formula & case & theory & remark & result \\
\hline
amorphous In-Ga-Zn-O (In:Ga:Zn = 10:1:1) & O atom (bonded to 2 In, 1 Ga and 1 Zn; 3.90 Å from the defect) at interstitial H (charge +1; as a hydroxyl; nearest metals In at 2.5 Å, In at 2.6 Å, In at 2.7 Å, In at 2.9 Å and In at 3.1 Å) & HSE06 on r²SCAN geometries & such values missed their lab check; a learned potential made the glass; includes a lasting rearrangement of the glass & ¹⁷O quadrupolar coupling constant C_Q 2.76 MHz \\
amorphous In-Ga-Zn oxide (In:Ga:Zn = 1:1:2) & O atom (bonded to 2 Ga and 1 Zn; 3.50 Å from the defect) at an O vacancy holding two H (charge +2; as one H on metal and a hydroxyl; the missing O was bonded to 1 In and 3 Zn; nearest metals Zn at 2.0 Å, Zn at 2.0 Å, In at 2.1 Å, Zn at 2.4 Å and Zn at 3.6 Å) & HSE06 on r²SCAN geometries & such values missed their lab check; a learned potential made the glass & ¹⁷O quadrupolar coupling constant C_Q -4.06 MHz \\
amorphous InGaZnO$_4$ with a low mass density of 5.24 g cm⁻³ & O atom (bonded to 2 In and 1 Zn; 3.10 Å from the defect) at interstitial H (charge +1; as a hydroxyl; nearest metals Zn at 2.6 Å, Zn at 2.6 Å, In at 2.8 Å, In at 2.9 Å and Ga at 3.2 Å) & HSE06 on r²SCAN geometries & such values missed their lab check; a learned potential made the glass & ¹⁷O quadrupolar coupling constant C_Q 5.79 MHz \\
amorphous In-Zn oxide (In:Zn = 1:2) & O atom (bonded to 1 In and 3 Zn; 2.62 Å from the defect) at an O vacancy holding one H (charge +1; as H on metal; the missing O was bonded to 1 In and 3 Zn; nearest metals Zn at 1.6 Å, Zn at 2.3 Å, In at 2.3 Å, Zn at 2.9 Å and Zn at 3.6 Å) & r²SCAN & such values missed their lab check; a learned potential made the glass; includes a lasting rearrangement of the glass & ¹⁷O quadrupolar coupling constant C_Q 1.29 MHz; electric-field-gradient (EFG) asymmetry η 0.63 \\
amorphous In-Ga-Zn-O (In:Ga:Zn = 1:2:1) & O atom (bonded to 2 In and 2 Ga at 1.86 to 2.32 Å), defect-free, quenched sample 3 & LAK on r²SCAN geometries & such values missed their lab check; a learned potential made the glass & ¹⁷O quadrupolar coupling constant C_Q 2.21 MHz \\
amorphous In-Ga-Zn-O (In:Ga:Zn = 2:1:1) & O atom (bonded to 2 In, 1 Ga and 1 Zn; 3.60 Å from the defect) at an O vacancy (charge +2; the missing O was bonded to 2 In, 1 Ga and 1 Zn; nearest metals Zn at 2.2 Å, Ga at 2.4 Å, In at 2.4 Å, In at 2.6 Å and Zn at 3.5 Å) & r²SCAN & such values missed their lab check; a learned potential made the glass; the sign means little, as η is near 1 & ¹⁷O quadrupolar coupling constant C_Q -2.16 MHz; electric-field-gradient (EFG) asymmetry η 0.94 \\